Computed values

| formula | symmetry | system | functional | remark | result |
|---|---|---|---|---|---|
| TaTi$_3$Si$_3$Ge | Pmm2, #25 | -2.4% isotropic strain within the (001) plane | PBEsol | - | electronic density of states near the Fermi level (within about 0.2 eV) 0.550 states/eV per atom; elastic strain energy 8.595 meV atom⁻¹; half-trace of the in-plane stress tensor (compression negative) -3.998 GPa |
| ZrRu2N3 | Immm | - | PBEsol | - | electronic density of states near the Fermi level (within about 0.2 eV) 0.728 states/eV per atom |
| ZnIn$_2$ | I4/mcm, #140 | uniaxially strained by +0.8% along [001] | PBE | - | electronic density of states near the Fermi level (within about 0.2 eV) 0.394 states/eV per atom; elastic strain energy 0.100 meV atom⁻¹; uniaxial stress (+ tensile, − compressive) 0.500 GPa |
| AgIn | R-3m | +3% biaxial strain in the (0001) plane, other dimensions held | r2SCAN+rVV10 | - | electronic density of states near the Fermi level (within about 0.2 eV) 0.344 states/eV per atom; ⟨v$_F$⟩ 12.38 10⁵ m/s |
| CoTiO$_2$Br$_2$ | - | two-dimensional crystal, in-plane uniaxial ε = +2%, ⊥ shortest lattice translation | PBEsol | - | electronic density of states near the Fermi level (within about 0.2 eV) 0.471 states/eV per atom; spin polarisation in the vicinity of the Fermi level -74.95 %; maximum local spin moment 2.384 μ_B; elastic strain energy 3.145 meV atom⁻¹; 2D uniaxial stress σ (positive in tension) 2.327 N/m |
| BaNi$_2$As$_2$ | C2/m, #12 | - | PBE | - | electronic density of states near the Fermi level (within about 0.2 eV) 0.743 states/eV per atom |
| TaMnMoP$_3$ | R3, #146 | - | PBE | - | electronic density of states near the Fermi level (within about 0.2 eV) 0.645 states/eV per atom; spin polarisation in the vicinity of the Fermi level -6.26 %; maximum local spin moment 1.015 μ_B; unscreened plasma energy averaged over polarisation directions 3.325 eV; ω$_p$ (basal plane) 2.851 eV; Drude plasma energy ħω_p along the c axis 4.112 eV |
| SiC | P63/mmc | - | r2SCAN | - | electronic density of states near the Fermi level (within about 0.2 eV) 0.072 states/eV per atom; total-energy difference E − E_P3m1 859.9 meV atom⁻¹ |
| AlB3As4 | Imm2 | - | LDA | doubtful | electronic density of states near the Fermi level (within about 0.2 eV) 0.045 states/eV per atom |
| orthorhombic nickel germanide | Pnma, #62 | - | PBE | - | electronic density of states near the Fermi level (within about 0.2 eV) 0.296 states/eV per atom |
| CdGeCO | P3m1 | - | r2SCAN+rVV10 | - | electronic density of states near the Fermi level (within about 0.2 eV) 0.590 states/eV per atom; ⟨v$_F$⟩ 3.199 10⁵ m/s |
| Si$_2$CGe | P3m1, #156 | uniaxially strained by -1.2% along [0001] | LDA (VWN) | - | electronic density of states near the Fermi level (within about 0.2 eV) 0.212 states/eV per atom; ⟨v$_F$⟩ 4.704 10⁵ m/s |